Calculations on a 5-layer stack of InSe in AbbA CaaC AbbA CaaC AbbA stacking (stacking written from the bottom layer up, anion sites capitalized) with optB86b-vdW (remark: not checked against measurements) yield an atom-averaged electrostatic potential of layer 2 minus that of layer 1 (counting from the bottom) of 30.6 mV, an atom-averaged electrostatic potential of layer 3 minus that of layer 2 (counting from the bottom) of -9.3 mV, an atom-averaged electrostatic potential of layer 4 minus that of layer 3 (counting from the bottom) of 9.3 mV and an atom-averaged electrostatic potential of layer 5 minus that of layer 4 (counting from the bottom) of -30.6 mV.